First-principles data

When YbSb2O4I in P4/mmm is calculated with SCAN, the density of states within about 0.2 eV of the Fermi level is 0.315 states/eV per atom.
We ran SevenNet-0 (machine-learned potential) on Co3Ni5 in Pmm2 and found that its shear modulus (Hill average) is 71.06 GPa, its Young's modulus (Hill average) is 188.3 GPa, its Poisson's ratio (Hill average) is 0.325, its longitudinal speed of sound in a polycrystal is 5.532 km/s, its transverse speed of sound in a polycrystal is 2.818 km/s and its elastic Debye temperature is 423.9 K.
We ran HSE12s on FeB-type SiTi in Pnma (+4.5% [001]/[010] shear strain) and found that its density of states within about 0.2 eV of the Fermi level is 0.214 states/eV per atom.
We ran r2SCAN+rVV10 on AlGa2N3 in Cm (Cm-ordered, unlike-pair fraction 50%) (remark: doubtful: it includes the strain energy of another functional's geometry) and found that its energy relative to the Cm order with 44% unlike pairs is -2.284 meV/atom.